r²SCAN predicts that MoPt<sub>2</sub> (I4/mmm) has a bulk modulus of 271 GPa.

PET-OMAD-S (machine-learned potential) gives Y<sub>4</sub>PdAuPb<sub>2</sub> (Pm) (1 + 1 superlattice) a bulk modulus of 69 GPa.

MACE-MPA-0 (machine-learned potential) predicts that LaRuGe (P4/nmm) has a bulk modulus of 60 GPa.

EAM (force field) gives TiNi2Al2 (R3m) a bulk modulus of 88 GPa.

PET-OMAD-S (machine-learned potential) predicts that HfGaSn2 (I4/mmm) has a bulk modulus of 94 GPa.

rVV10 gives HfNbSe<sub>2</sub>Te<sub>2</sub> (P3m1) a bulk modulus of 34 GPa.

PET-OMat-S (machine-learned potential) predicts that Li<sub>3</sub>AgH<sub>4</sub>Se<sub>2</sub>S<sub>2</sub> (P2) (2 + 2 superlattice) (remark: doubtful: the cell is unstable against strain in DFT) has a bulk modulus of 20 GPa.

PET-OMAD-S (machine-learned potential) gives Ba<sub>2</sub>CaMgPb<sub>2</sub> (Pmc2<sub>1</sub>) (1 + 1 superlattice) a bulk modulus of 25 GPa.

PBEsol predicts that ZnCdC<sub>2</sub>N<sub>4</sub> (P-3m1) (3 + 3 superlattice) has a bulk modulus of 108 GPa.

MACE-MPA-0+D3(BJ) (machine-learned potential) predicts that SrCaO<sub>2</sub> (R-3m) (2 + 2 superlattice) has a bulk modulus of 100 GPa.

PBEsol predicts that Nb2IrPtSi2 (Pmc21) (1 + 1 superlattice) has a bulk modulus of 250 GPa.

r²SCAN gives MnRhCoAl (F-43m) a bulk modulus of 172 GPa.

PET-OMat-S (machine-learned potential) predicts that TaCoIr (Pmmm) (1 + 1 superlattice) has a bulk modulus of 254 GPa.

PET-OMat-S+D3(BJ) (machine-learned potential) gives RbAlAs (C2/m) a bulk modulus of 31 GPa.

PBEsol predicts that LaAgIn3 (I4mm) has a bulk modulus of 68 GPa.

PET-OMat-S (machine-learned potential) gives CsKTlGaPb<sub>2</sub> (Pm) (2 + 2 superlattice) a bulk modulus of 14 GPa.

EAM (force field) predicts that FeCoPt<sub>2</sub>Ni<sub>2</sub> (P-6m2) (1 + 1 superlattice) has a bulk modulus of 227 GPa.

MACE-MPA-0 (machine-learned potential) gives Cr<sub>4</sub>CoNiB<sub>4</sub> (Pmmm) (1 + 1 superlattice) a bulk modulus of 292 GPa.

EAM (force field) predicts that MoFePt2 (P4/mmm) has a bulk modulus of 201 GPa.

PBEsol predicts that BaPtSnGe<sub>2</sub> (I4mm) has a bulk modulus of 82 GPa.

PET-OMat-S (machine-learned potential) gives Ba<sub>2</sub>Sr<sub>2</sub>Hg<sub>3</sub>Ga (Pm) (2 + 2 superlattice) a bulk modulus of 22 GPa.

PET-OMat-S (machine-learned potential) predicts that RuCoCuGa (P4mm) has a bulk modulus of 172 GPa.

PBEsol predicts that Ti<sub>2</sub>Au (I4/mmm) has a bulk modulus of 150 GPa.

r²SCAN gives Hg<sub>2</sub>SeS (P-4m2) (1 + 1 superlattice) a bulk modulus of 54 GPa.

PET-OMat-S (machine-learned potential) predicts that Li<sub>2</sub>WS<sub>3</sub> (R-3c) has a bulk modulus of 81 GPa.

MACE-MPA-0 (machine-learned potential) gives Y<sub>4</sub>PTeSe<sub>2</sub> (P2/m) a bulk modulus of 70 GPa.

Stillinger-Weber (force field) gives Cd<sub>2</sub>SeS (P3m1) (2 + 2 superlattice) a bulk modulus of 57 GPa.

SevenNet-l3i5 (machine-learned potential) gives Nb2NiRu (P4/mmm) (1 + 1 superlattice) a bulk modulus of 209 GPa.

r²SCAN gives Pd2AlGa (P4/mmm) (3 + 3 superlattice) a bulk modulus of 162 GPa.

PET-OMat-S (machine-learned potential) predicts that RbKAgP (Ama2) has a bulk modulus of 20 GPa.

PBEsol gives Mg<sub>2</sub>HgAs<sub>2</sub> (P3m1) a bulk modulus of 59 GPa.

PBEsol predicts that Pt2Mg3Ag3 (R-3m) (1 + 1 superlattice) has a bulk modulus of 116 GPa.